r²SCAN+D4 predicts that LuY2O3Cl3 in P4/nmm, no. 129 has a magnetization M of 0.00 Bohr magnetons per atom.

r²SCAN+rVV10 predicts that Cs2AgI2Cl4 in I4/mmm, no. 139 (remark: the magnetic order is undecided) has a magnetization M of 0.11 Bohr magnetons per atom.

PBE predicts that the yttrium titanium gallium germanide Y2Ti5GaGe2 in I4/mmm, no. 139 has a magnetization M of 0.09 Bohr magnetons per atom.

r²SCAN+rVV10 gives Ca(ClO4)2 in C2/c a magnetization M of 0.00 Bohr magnetons per atom.

r²SCAN+rVV10 predicts that Ba2BiO3I in P21/m, no. 11 has a magnetization M of 0.00 Bohr magnetons per atom.

r²SCAN+U predicts that the potassium sodium molybdenum fluoride KNaMo2F6 in I4/mmm, no. 139 has a magnetization M of 0.00 Bohr magnetons per atom.

HSE06 gives tungsten trifluoride in Pm-3m, no. 221 a magnetization M of 0.00 Bohr magnetons per atom.

HSE06+D3 predicts that lutetium oxybromide in R-3m, no. 166 has a magnetization M of 0.00 Bohr magnetons per atom.